Compound  Space group  System  Method  Result
NaFeS2  P1  -  r2SCAN+rVV10  ΔE_f -0.83 eV per atom
CsAuTe  Pmma  -  PBE  calculated E_g 1.38 eV
Li2CdCl4  P21/m  compare: mixture  PBE  equilibrium volume V_0 (GGA-PBE) 23.48 Å³ per atom; formation energy (DFT-PBE) -1.522 eV per atom
Li3LuP2  P-3m1  -  r²SCAN  ΔE_f -1.12 eV per atom